Calculated properties

[r2SCAN] SnPb5Se6 in P-31m: volumetric mass density = 7.630 g cm⁻³, ⟨d_NN⟩ = 3.077 Å, cell length a = 7.376 Å, length of lattice vector c = 7.522 Å, avg. NN distance at the Se site (6 neighbors) = 3.095 Å
[r2SCAN] Ag2HgSnS2Te2 in C2: atomic volume = 29 Å3/atom
[LDA] Cr3N2 in R-3m, uniaxial strain ε = -2.4% along [1-100]: atomic volume = 8 Å3/atom
[PBEsol] Ge3S2Se3Te in P3m1 (remark: doubtful: it includes the strain energy of another functional's geometry): enthalpy of formation = -0.1 eV atom⁻¹
[LDA] Nb2Tl in I4/mmm: density of states N(E) averaged over approximately E_F ± 0.2 eV = 0.816 states/eV per atom, Fermi-surface average of v_F = 3.509 10⁵ m/s
[PBEsol] BaMgNa2V2O8 in P-3: G_Hill = 36.30 GPa, Young's modulus (Voigt–Reuss–Hill average) = 93.52 GPa, elastic constant C11 = 125.3 GPa, elastic constant C12 = 57.75 GPa, elastic constant C13 = 40.94 GPa
[HSE06] Ti3Mo in Immm: density of states N(E) averaged over approximately E_F ± 0.2 eV = 0.761 states/eV per atom, Fermi-surface average of v_F = 3.709 10⁵ m/s, G_Hill = 59.77 GPa, Young's modulus (Voigt–Reuss–Hill average) = 157.8 GPa, Poisson's ratio (Voigt–Reuss–Hill average) = 0.320, polycrystalline P-wave velocity = 6.129 km s⁻¹
[HISS] CaCd2ZnTe4 in R3m: calculated lowest direct bandgap = 1.958 eV, direction-averaged hole mass m_h (harmonic mean) = 0.441 m_0
[PET-OMat-S (machine-learned potential)] LaPrSc2Pt4Zn2 in C222: atomic volume = 21 Å3/atom
[CAM-B3LYP] ordered Sc0.25In0.25Ga0.5N in P3m1, P = 1.5 GPa: calculated band gap E_g = 5.2 eV
[r2SCAN] La3Al in I4/mmm: enthalpy of formation = -0.2 eV atom⁻¹
[r2SCAN] Sc3HfTa2P6 in C2/m: volumetric mass density = 6.823 g cm⁻³, ⟨d_NN⟩ = 2.551 Å, cell length a = 6.299 Å, b = 11.00 Å, length of lattice vector c = 6.410 Å, interaxial angle β in the conventional cell = 109.3 degrees
[PBEsol] MnFe2Co3 in P4/mmm, +2.4% biaxial strain in the (110) plane: atomic volume = 11 Å3/atom
[LDA] ordered Ba0.2Ca0.8Te in C2/m (remark: doubtful: it includes the strain energy of another functional's geometry): enthalpy of formation = -1.7 eV atom⁻¹
[r2SCAN] wurtzite GaAs, -1.5% biaxial strain in (11-20), no Poisson relaxation: calculated band gap E_g = 1.0 eV [observed: unstrained GaAs (phase not stated): band gap = 1.42 eV (298 K, direct, high purity)]
[LDA] Ga3BN4 in P-43m: enthalpy of formation = -0.7 eV atom⁻¹
[PET-OMat-S (machine-learned potential)] Ta3ZrW2C3 in P3m1 (remark: doubtful: the cell is unstable against strain in DFT): bulk modulus = 233 GPa
[PBEsol] Ti3Pt4 in I4/mmm, ε = +1.6% along [100], all other strain components zero: density of states N(E) averaged over approximately E_F ± 0.2 eV = 0.791 states/eV per atom, strain energy = 2.696 meV/atom, uniaxial stress (+ tensile, − compressive) = 3.507 GPa
[optB88-vdW] TiPt2S3Se3 in P3m1, -4.5% biaxial strain in (0001), no Poisson relaxation: density of states N(E) averaged over approximately E_F ± 0.2 eV = 0.146 states/eV per atom, strain energy = 52.72 meV/atom, mean in-plane stress (negative in compression) = -9.489 GPa
[CHGNet 0.3.0 (machine-learned potential)] HfS in I41md: atomic volume = 17 Å3/atom
[AM05] ordered Ba0.5Sr0.5 in Pm-3m: density of states N(E) averaged over approximately E_F ± 0.2 eV = 1.414 states/eV per atom, Fermi-surface average of v_F = 2.611 10⁵ m/s
[r2SCAN] Sn2CuIn in P4/mmm: volumetric mass density = 7.608 g cm⁻³, ⟨d_NN⟩ = 3.152 Å, cell length a = 4.574 Å, length of lattice vector c = 4.337 Å, avg. NN distance at the Sn site (12 neighbors) = 3.179 Å
[HSE06] Ru4Hf3Si in Im-3m (remark: doubtful: it includes the strain energy of another functional's geometry): enthalpy of formation = -1.0 eV atom⁻¹
[PET-MAD-S 1.6 (machine-learned potential)] Ti2ZnN in P63/mmc (remark: without LO-TO splitting): ω_max(Γ) = 614 1/cm